Computed values

- ZrTi3MoN5 (space group R3m), -2.4% biaxial strain in the (0001) plane, other dimensions held: GGA-PBEsol average distance from each atom to its closest neighbor 2.094 Å, min. Zr–1NN distance 2.197 Å, longest center-to-vertex distance in the Zr coordination polyhedron 2.217 Å
- 4H-SiC (space group P63mc), +3% uniaxial strain along [0001], other dimensions held: GGA-PBE average distance from each atom to its closest neighbor 1.905 Å, min. C–1NN distance 1.904 Å, longest center-to-vertex distance in the C coordination polyhedron 1.951 Å
- ordered WTiSe0.5S0.5Te3 (space group Pm, no. 6), +1.5% biaxial strain in the (001) plane, other dimensions held: rev-vdW-DF2 average distance from each atom to its closest neighbor 2.626 Å, min. Te–1NN distance 2.747 Å, longest center-to-vertex distance in the Te coordination polyhedron 2.818 Å
- TaMoW$_{2}$ (space group Pmmm, #47), with the lattice vectors of TaNbW$_{2}$: r²SCAN average distance from each atom to its closest neighbor 2.788 Å, ⟨d$_{NN}$⟩ (Mo site, 8-fold coordination) 2.795 Å
- TlTaS$_{3}$ (space group Pnma, #62), +2.25% uniaxial deformation along [100], cell otherwise fixed: r²SCAN average distance from each atom to its closest neighbor 2.513 Å, min. S–1NN distance 2.242 Å, longest center-to-vertex distance in the S coordination polyhedron 2.777 Å
- CdTeMoO$_{6}$, sheet, uniaxial strain of -3% in the sheet plane, transverse to the shortest primitive vector: r²SCAN average distance from each atom to its closest neighbor 1.862 Å, thickness between the outermost atoms 7.899 Å, min. O–1NN distance 1.709 Å, longest center-to-vertex distance in the O coordination polyhedron 1.887 Å, transverse in-plane strain ε$_{trans}$ 2.087 %
- Co$_{2}$InCu (space group Cm, #8), with the lattice vectors of Co$_{2}$AgCu: GGA-PBEsol average distance from each atom to its closest neighbor 2.461 Å, ⟨d$_{NN}$⟩ (In site, 12-fold coordination) 2.629 Å
- InBeP (space group P4/nmm), on the lattice of LiBeP: GGA-PBE average distance from each atom to its closest neighbor 2.306 Å, ⟨d$_{NN}$⟩ (In site, 9-fold coordination) 2.804 Å